First-principles data

CuSe₇SiY₃ [P6₃], substitutional I impurity at the Se site (ISe) (site 2 of 3), sublattice concentration 1/14 / HSE06 hybrid DFT (remark: doubtful) / net spin moment of the cell 0.167 μB / largest spin moment on one atom 0.034 μB
Ge3N4 [I41/amd], Mo substituting for Ge (6-fold site), 1 in 12 / DFT (PBEsol) (remark: doubtful: the moment doesn't fit the electron count, so bands are partly filled on this k-mesh) / net spin moment of the cell 1.778 μB / largest spin moment on one atom 0.985 μB
C₂K₂MgO₆ [R-3m], neutral C vacancy defect (VC), 44-atom host supercell / HLE17 / net spin moment of the cell 4 μB / largest spin moment on one atom 1.117 μB
Hg2Zn3Se5 [Cm], Fe substituting for Zn (site 1 of 3), 1 in 9 / BEEF-vdW (remark: doubtful: the moment doesn't fit the electron count, so bands are partly filled on this k-mesh) / net spin moment of the cell 4.222 μB / largest spin moment on one atom 3.350 μB
Br₆InNaSr₂ [R3], neutral Br vacancy defect (VBr) (site 2 of 2), 30-atom host supercell / rev-vdW-DF2 / net spin moment of the cell 1 μB / largest spin moment on one atom 0.163 μB
CuPtF6 [P-1], Cr substituting for Cu (site 1 of 2), 1 in 6 / B3LYP / net spin moment of the cell 7 μB / largest spin moment on one atom 2.815 μB
Mo₂S₇TeTi₂ [P3m1], substitutional Bi impurity at the Ti site (BiTi) (3-fold site), sublattice concentration 1/8 / HSE06+D3(BJ) (remark: doubtful) / net spin moment of the cell 1.411 μB
hexagonal O₃W [P6₃/mcm], neutral W vacancy defect (VW), 24-atom host supercell / mTASK / net spin moment of the cell 4 μB / largest spin moment on one atom 0.847 μB
Y2CoS2Te2O14 [P-1], La substituting for Y, 1 in 4 / r2SCAN meta-GGA / net spin moment of the cell 6 μB / largest spin moment on one atom 2.644 μB
pyrite-type SnO2 [Pa-3], Rh substituting for Sn, 1 in 16 / DFT-LDA / net spin moment of the cell 1 μB / largest spin moment on one atom 0.544 μB
NiPd₆Ti [P4/mmm], neutral Ni vacancy defect (VNi), 32-atom host supercell / DFT (PBEsol) (remark: doubtful: the cells may be in different spin or electronic states, so their differences needn't come from the stated change) / net spin moment of the cell 1.008 μB
Al₂NbO₈Ta [Cm], neutral Al vacancy defect (VAl) (site 1 of 2), 36-atom host supercell / DFT (PBEsol) / net spin moment of the cell 3 μB / largest spin moment on one atom 0.447 μB
ZnO [F-43m], Mn substituting for Zn, 1 in 27 / r2SCAN meta-GGA / net spin moment of the cell 5 μB / largest spin moment on one atom 4.151 μB
CuZnP2O7 [C2], neutral Cu interstitial, 33-atom cell / r2SCAN meta-GGA / net spin moment of the cell 2 μB / largest spin moment on one atom 0.545 μB
CrI₃Rb [P-1], neutral Rb vacancy defect (VRb), 30-atom host supercell / DFT-LDA / net spin moment of the cell 23 μB / largest spin moment on one atom 3.938 μB
FePO4 [C2221], Mn substituting for Fe, 1 in 4 / DFT (PBEsol) (remark: not the ground state) / net spin moment of the cell 19 μB / largest spin moment on one atom 3.752 μB